[PET-OMat-S (machine-learned potential)] In2Al5GaSb2As6 [Fmm2]: B0 = 56 GPa
[r²SCAN] GaAl4InP3Sb3 [Pm]: B0 = 67 GPa
[r²SCAN] Sr3Pt [P6_322]: B0 = 21 GPa
[PET-OMat-S (machine-learned potential)] Ir3NiB3 [R-3]: B0 = 246 GPa
[rigid-ion Morse (force field)] ordered MgZnSi0.5Ge0.5O4 [Cm]: B0 = 115 GPa
[GGA-PBEsol] Ta2Ti3NbMo10 [Amm2]: B0 = 228 GPa
[r²SCAN] Fe2Ir2O7 [Fd-3m] (remark: not the ground state): B0 = 215 GPa
[GGA-PBEsol] Mg2Hf2Ti [I4/mmm]: B0 = 72 GPa
[SevenNet-l3i5 (machine-learned potential)] MnAu2Ag [I-4m2]: B0 = 113 GPa
[EAM (force field)] FePt3Au2 [C2/m]: B0 = 232 GPa
[PET-MAD-S 1.6 (machine-learned potential)] Y6PtZn5 [Cmmm]: B0 = 69 GPa
[GGA-PBEsol] W2Pt3Pd [Pmm2]: B0 = 310 GPa
[MACE-MPA-0 (machine-learned potential)] Ni5Cu4 [I4/mmm]: B0 = 162 GPa
[r²SCAN] V5W3 [Cmmm]: B0 = 239 GPa
[MACE-MPA-0 (machine-learned potential)] ordered FeSi0.25Ge0.75 [Im-3m]: B0 = 242 GPa
[PET-OMat-S (machine-learned potential)] CaLa3Pt2 [Pmc21]: B0 = 48 GPa
[LDA+U] SrSiV2O8 [P-3]: B0 = 46 GPa
[PET-OMAD-S (machine-learned potential)] Ca2Cd2P3 [C2/m]: B0 = 58 GPa
[GGA-PBEsol] TiFePt2 [I4/mmm]: B0 = 233 GPa
[SevenNet-l3i5+D3(BJ) (machine-learned potential)] InGa3Al2Te6 [Cm]: B0 = 25 GPa
[MACE-MPA-0 (machine-learned potential)] Sc3InAl4N8 [Pm]: B0 = 152 GPa
[PET-OMat-S (machine-learned potential)] Y6Co3Pd2AuC3 [C2/m]: B0 = 112 GPa
[PET-OMat-S (machine-learned potential)] Au2Cu3InSn6 [P-3m1]: B0 = 66 GPa
[MACE-MPA-0 (machine-learned potential)] Ta2RuPt [I4/mmm]: B0 = 249 GPa